Calculated properties

formula  symmetry  system  functional  remark  change in volume [%]
Rh4AuMg3  I41/amd  at a pressure of 10 GPa  DFT (r2SCAN)  -  -5.667
Mn2CoGe  F-43m  at a pressure of 16 GPa  DFT (r2SCAN)  doubtful: the cells may be in different spin or electronic states, so their differences needn't come from the stated change  -16.23
CSe2  P42/mnm  at a pressure of 3 GPa  HSE06+D3  -  -30.62
La2BiAs  P4/mmm  at a pressure of 2 GPa  DFT (r2SCAN)  -  -3.160
RbGaHf2O6  P4/mmm  at a pressure of 5 GPa  DFT (r2SCAN)  -  -2.900
FeNiF6  R-3  at a pressure of 2 GPa  DFT (r2SCAN)  -  -5.028
InS  I4/mmm  at 0.5 GPa  hybrid DFT (HSE06)  -  -0.744
IrPd2  I4/mmm  at a pressure of 12 GPa  DFT (r2SCAN)  -  -4.364
LuAlH6  R-3m  at a pressure of 6 GPa  hybrid DFT (HSE06)  -  -6.492
Bi3Se3O2  I4/mmm  at a pressure of 6 GPa  r2SCAN+D3(BJ)  -  -7.343
Zr3S4Te2  P3m1  at a pressure of 4.5 GPa  r2SCAN+D3(BJ)  -  -9.628
CO2  P42/mnm  at a pressure of 2 GPa  HSE06+D3  doubtful: two programs disagree under rVV10  -15.22
Sn3Br2I4  P-3m1  at 6 GPa  r2SCAN+rVV10  -  -18.09
oxammite (C2H10N2O5)  -  at a pressure of 4 GPa  r2SCAN+D3(BJ)  -  -11.00
AgAl3Bi2Se2  P-4m2  at a pressure of 3 GPa  hybrid DFT (HSE06)  -  -5.322
huntite-type YAl3B4O12  -  at a pressure of 12 GPa  hybrid DFT (HSE06)  -  -5.356
Ti3Si4C7  R3m  at a pressure of 3 GPa  DFT (r2SCAN)  -  -1.475
Pb2ZnGe2O7  P-421m  at a pressure of 9 GPa  DFT (r2SCAN)  -  -9.620
Ga4Si2TeSe  I-4  at a pressure of 1 GPa  hybrid DFT (HSE06)  -  -1.643
Fr2AsOF5  I4mm  at a pressure of 3 GPa  hybrid DFT (HSE06)  -  -12.99